* OH-terminated α-cristobalite SiO2(101) bearing 4.9 single Si–OH groups per square nanometer, surface O atom (bonded to Si, and to Hf of the adsorbate; 0.3 Å below the adsorbate-free surface's top heavy atom) beside the adsorbed product of the step O-HfBr3* + NH3 → O-HfBr2(NH2)* + HBr (earlier: HfBr4 binds at O-H and loses Br as HBr), θ = 0.61 nm⁻²: HSE06 ΔSCF on r²SCAN+rVV10 geometries (remark: its lab check passed, but had no case like this; the product may have lower forms) O 1s core-level binding energy (CLBE, from the surface's pre-adsorption vacuum level, aligned to one measured peak) 537.13 eV, O 1s binding energy shift relative to the substrate peak -0.82 eV